Simulation summary

With ωB97M-V without VV10//ωB97X-D3(BJ), we obtain for gaseous GeMe(NH2) (name: amido(methyl)germanium) (remark: not checked against measurements) an isotropic static electronic polarizability of 8.73 Å^3.

Calculations on Hf$_{0.5}$Zr$_{0.5}$O$_{2}$ (polar orthorhombic Pca2₁) doped with B on 12.5% of the cation sublattice and charge-balanced by vacancies on 3.12% of O sites (relaxed lattice parameters and positions (zero stress), one Hf$_{14}$Zr$_{14}$B$_{4}$O$_{62}$ SQS, no configurational averaging) with r2SCAN+rVV10 yield a Z*(B), mean of 2.42 e, a Z*(Hf), mean of 5.12 e, a Z*(Zr), mean of 5.19 e and a Z*(O), mean of -2.49 e.

Calculations on Lu-doped wurtzite AlN with Lu on 33.3% of cation sites (-3% biaxially strained (0001) film, disorder represented by a single Al$_{32}$Lu$_{16}$N$_{48}$ SQS, concerted polarization flip through the flat-layered hexagonal structure) with r2SCAN+rVV10 (remark: not checked against measurements) yield a ferroelectric switching energy barrier of 531.3 meV per formula unit, an energy of the switched state referenced to the as-built state, dopants staying on the same sites of 3.5 meV per formula unit and a spontaneous polarization P$_{s}$ (half the switched charge along c) of 126.2 μC/cm².

Calculations on an adlayer of Cp on Si-terminated hexagonal MoSi2(10-11) (1.07 nm² surface supercell) with rev-vdW-DF2 (remark: not checked against measurements) yield an average formation energy per adsorbed species at 0.9 per square nanometre, relative to CH$_{4}$ and H$_{2}$ in the gas phase of 5.37 eV, an average formation energy per adsorbed species at 1.9 per square nanometre, relative to CH$_{4}$ and H$_{2}$ in the gas phase of 5.51 eV, an average formation energy per adsorbed species at 2.8 per square nanometre, relative to CH$_{4}$ and H$_{2}$ in the gas phase of 5.60 eV, an average formation energy per adsorbed species at 3.7 per square nanometre, relative to CH$_{4}$ and H$_{2}$ in the gas phase of 5.65 eV and an average formation energy per adsorbed species at 5.6 per square nanometre, relative to CH$_{4}$ and H$_{2}$ in the gas phase of 6.26 eV.

With r2SCAN ΔSCF on r2SCAN+rVV10 geometries, we obtain for a C atom (in C6H6N; bonded to H and 2 C; C-C 1.38 to 1.40 Å; one of 2 alike) of the adsorbed product of the step OH* + aniline → NHPh* + H2O on hydroxyl-terminated bixbyite Y$_{2}$O$_{3}$(111) with 3.1 bridging OH groups per square nanometer (adsorbed at an areal density of 0.52/nm²) (remark: not checked against measurements; the product may have lower forms) a core-level C 1s binding-energy shift (relative to C bonded to H and 2 C in gaseous aniline, 1.39 and 1.40 Å from its heavy neighbours) of -0.91 eV, an initial-state part of the C 1s shift (relative to C bonded to H and 2 C in gaseous aniline, 1.39 and 1.40 Å from its heavy neighbours) of 0.21 eV and a final-state (screening) part of the C 1s shift (relative to C bonded to H and 2 C in gaseous aniline, 1.39 and 1.40 Å from its heavy neighbours) of -1.12 eV.

With transition-state theory on optB88-vdW//r2SCAN+rVV10, we obtain for the reaction O-H* + Ru(acac)3 → O-Ru(acac)2* + Hacac (Ru(acac)3 = tris(acetylacetonato)ruthenium) on amorphous TiO$_{2}$ with 4.1 OH per 100 Å² of surface (supercell area 1.46 nm², p$_{gas}$ = 10 Pa) (remark: r2SCAN+rVV10 missed its lab check on sticking probabilities; a lower, reacted state exists; an upper limit; one patch of a glass that a learned potential made; the saddle covers only part of the step) a log10 of the net turnover frequency in s⁻¹ at 150 °C, neglecting competing reactions of -2.0, a log10 of the net turnover frequency in s⁻¹ at 250 °C, neglecting competing reactions of -0.5, a log10 of the net turnover frequency in s⁻¹ at 350 °C, neglecting competing reactions of -1.0 and a log10 of the net turnover frequency in s⁻¹ at 450 °C, neglecting competing reactions of -1.5.

With LAK, we obtain for C substituting for N in a TiN(001)/monoclinic ZrO$_{2}$(010)/TiN(001) stack carrying 5.5 extra O atoms per nm² (topmost electrode plane facing the oxide at interface 1, 5 Ti ligands, N$_{s}$ = 9.2×10¹³ cm⁻²) (remark: one site in one model; not checked against measurements) an E^f(E$_{F}$ = E$_{F}$,electrode) with atomic chemical potentials μ from graphite and molecular N$_{2}$ of 2.38 eV.

Calculations on the Si–N scission of a water-solvated silicon nitride cluster (Si(OH)$_{3}$-NHSiH$_{3}$) by HF in combination with the H$_{3}$O⁺ cation (reactants plus 3 explicit H2O, preformed etchant complex conc. 1 M, associative mechanism) with PBE0-D3(BJ)/SMD//B3LYP-D4 (remark: this method missed its lab check; the change with temperature is unreliable; ωB97M-V's Si-N barriers are far below those from measured etch rates) yield a log10 of the pseudo-first-order Eyring rate constant per bond in s⁻¹ at 80 °C and 1 mol/L preassociated etchant of 6.6.